Simulation summary

| Formula | Symmetry | System | Theory | Remark | Surface energy γ [J m-2] |
|---|---|---|---|---|---|
| NiAuSnSb | P3m1 | (11-20) surface, 4.1 Å film | MACE-MPA-0 (machine-learned potential) | - | 0.60 |
| yttrium nickel copper silicide (YNiCuSi₂) | I4̄m2 | (1 0 0)-oriented surface, 9.8 Å thick | GGA-PBEsol | - | 1.97 |
| tantalum molybdenum vanadium carbide (Ta₄MoVC₆) | C2/m | (1 1 0)-oriented surface, 8.8 Å thick | GGA-PBEsol | - | 2.61 |
| V8Cr | I4/mmm | (100) surface, 13.3 Å film | HSE | doubtful: it includes the strain energy of another functional's geometry | 2.46 |
| intermetallic Co₄Ni(1 0 0) | C2/m | 10.6 Å thick | MACE-MPA-0 (machine-learned potential) | - | 2.49 |
| intermetallic Sr₅Ca(0 1 0) | Pmmn | 18.7 Å thick | GGA-PBEsol | - | 0.47 |
| intermetallic ScGaAl(0 1 0) | Pnma | 8.1 Å thick | PET-MAD-S 1.6 (machine-learned potential) | - | 1.45 |
| intermetallic VAl₅(101̄0) | P6₃22 | 8.4 Å thick | r2SCAN+D3(BJ) | - | 1.99 |
| ordered HfZr₀.₅Ti₀.₅N(0 1 0) | Amm2 | 7.5 Å thick | DFT-LDA | doubtful: it includes the strain energy of another functional's geometry | 2.72 |
| intermetallic MgSc₄Al₅(1 0 1) | P4/mmm | 9.3 Å thick | DFT-LDA | doubtful: it includes the strain energy of another functional's geometry | 1.57 |
| ordered Mg₀.₄Cd₀.₆Te(1 0 0) | C2 | 5.1 Å thick | r²SCAN | - | 0.47 |
| NaAgN2O4 | Fdd2 | (010) surface, 8.3 Å film | GGA-PBEsol | - | 0.19 |
| hafnium tantalum nitride (Hf₄TaN₄) | I4/m | (0 0 1)-oriented surface, 9.1 Å thick | PET-OMat-S (machine-learned potential) | - | 1.31 |
| gold tin antimonide (Au₃Sn₂Sb₂) | C2/m | (1 1 0)-oriented surface, 12.1 Å thick | SevenNet-0 (machine-learned potential) | - | 0.20 |
| intermetallic CoPtNi₃(1 1 0) | I4mm | 7.3 Å thick | r²SCAN | doubtful: it includes the strain energy of another functional's geometry | 2.18 |
| Hf3ZnGa3 | C2/m | (100) surface, 9.5 Å film | HISS | doubtful: it includes the strain energy of another functional's geometry | 1.95 |
| Ni3In | P63/mmc | (10-10) surface, 4.6 Å film | PBEsol+SOC | - | 1.53 |
| intermetallic Zr₄Al(0 0 1) | I4/m | 4.2 Å thick | optB88-vdW | doubtful: it includes the strain energy of another functional's geometry | 1.63 |
| sodium gold oxide (Na₃AuO₂) | P4₂/mnm | (1 0 0)-oriented surface, 4.8 Å thick | SOGGA | doubtful: it includes the strain energy of another functional's geometry | 0.51 |
| potassium lithium gallium arsenide (K₂LiGaAs₂) | Cmce | (1 1 0)-oriented surface, 14.4 Å thick | optB88-vdW | doubtful: it includes the strain energy of another functional's geometry | 0.54 |
| intermetallic TaW(1 1 0) | Fd3̄m | 4.5 Å thick | PET-OMat-S (machine-learned potential) | - | 2.59 |
| intermetallic NbPtAu(0 0 1) | Cmcm | 9.2 Å thick | SevenNet-l3i5 (machine-learned potential) | - | 1.30 |
| intermetallic Sc₄Rh₂CuZn(101̄0) | R3̄m | 5.3 Å thick | r²SCAN | - | 1.59 |
| intermetallic V₇Mo₂(1 0 0) | C2/m | 4.5 Å thick | GGA-PBEsol | - | 3.09 |
| intermetallic Pt₅Ni₄(0 0 1) | C2/m | 7.6 Å thick | mBEEF | doubtful: it includes the strain energy of another functional's geometry | 1.94 |
| nickel zinc germanide (Ni₄Zn₃Ge) | I4/mmm | (1 0 0)-oriented surface, 5.7 Å thick | MACE-MPA-0 (machine-learned potential) | - | 1.30 |
| yttrium cobalt antimonide (YCoSb₂) | P4/nmm | (1 0 1)-oriented surface, 7.8 Å thick | MACE-MPA-0 (machine-learned potential) | - | 0.64 |
| CaAuBi | F-43m | (110) surface, 14.5 Å film | r²SCAN | - | 0.70 |
| Mo₄BSi(1 0 1) | P4/mcc | 9.2 Å thick | HSE12s | doubtful: it includes the strain energy of another functional's geometry | 2.77 |
| potassium thallium bromide (KTl₂Br₃) | Immm | (0 1 0)-oriented surface, 13.1 Å thick | PET-OMat-S (machine-learned potential) | - | 0.07 |
| Ba₂Sr₂P₂O(1 0 0) | I4/mmm | 7.2 Å thick | r²SCAN | - | 0.91 |
| scandium zinc silicide (Sc₃Zn₄Si₂) | P6̄2m | (101̄0)-oriented surface, 11.1 Å thick | DFT-LDA | doubtful: it includes the strain energy of another functional's geometry | 2.02 |